{"compound": "Ag5 Ga1 Pd2", "space_group": "#55", "method": "r²SCAN", "reflectivity at 450 nm [%]": 53, "reflectivity at 550 nm [%]": 63, "reflectivity at 633 nm [%]": 75, "reflectivity at 650 nm [%]": 77}